At the ωB97X-D3(BJ) level, gaseous HfCl(NH3) (name: amminechlorohafnium) shows a ZPE of 1.026 eV, a lowest harmonic vibrational frequency of 17 cm^-1 and a highest harmonic vibrational frequency of 3549 cm^-1. At the ωB97X-D3(BJ) level, gaseous GeCl4 (name: germanium tetrachloride) shows a ZPE of 0.162 eV, a lowest harmonic vibrational frequency of 126 cm^-1 and a highest harmonic vibrational frequency of 480 cm^-1.